First-principles data

Crystal; Space group; Functional; Formation energy from the elements [eV atom⁻¹]; lab value
As4 Ge1 Li1 Si3; Cm, no. 8; r2SCAN+rVV10; -0.19; -
Mg1 Pt2 Sn3; P4̄m2, no. 115; r2SCAN; -0.61; -
NaB3C2N2; Pm; r2SCAN+rVV10; -0.76; -
C2 Nb2 Ti1; R3̄m, no. 166; r2SCAN; -0.77; -
Ca4Sc2Ir3O4; I4/mmm; r2SCAN; -2.19; -
B2 Ba5 Be1 N6; I4/mmm, no. 139; r2SCAN+rVV10; -1.13; -
Ni2Pd6CuAu3Al6; Cm; r2SCAN; -0.58; -
A15 Fe; Pm3̄n, no. 223; r2SCAN; 0.08; -
Ag1 La3 Mg3 Ni2; P6̄2m, no. 189; PBEsol; -0.25; -
Mo1 O24 P6 Sn1 Ti2; R3, no. 146; r2SCAN+U+rVV10; -2.49; -
Ni1 Sn3 Y1; Cmmm, no. 65; r2SCAN; -0.47; -
O33 Ta12 V1; C2, no. 5; r2SCAN; -3.00; -
Ge1 O3 Zn1; C2/c, no. 15; r2SCAN; -1.74; -
O4 Sn3; P2₁/c, no. 14; r2SCAN+rVV10; -1.65; -
RaZn2As2; I4/mmm; r2SCAN+rVV10; -0.78; -
Mo3 O12 Sm2; C2/c, no. 15; HSE06; -2.54; Mo3 O12 Sm2 (orthorhombic, Pba2): formation enthalpy = -4276 kJ/mol, or -2.607 eV/atom
Cs2 Ge4 Li2 O15 Ta2; R32, no. 155; r2SCAN; -2.27; -
F5 H4 Li1; I4/m, no. 87; r2SCAN+rVV10; -1.96; -
Bi3Ni3O11; Pn-3; r2SCAN; -1.06; -
Nb2 Ni3 Si1; P2₁/m, no. 11; r2SCAN; -0.44; -
B24 Cs1 N6 Sb6 Sc21; P6̄2m, no. 189; r2SCAN; -1.09; -
C7 Pb3 Zr8; P6̄m2, no. 187; r2SCAN; -0.83; -
Sr3Ce2O6; C2/m; r2SCAN; -3.19; -
Fe17 Pt2; I4/mmm, no. 139; r2SCAN; -0.05; -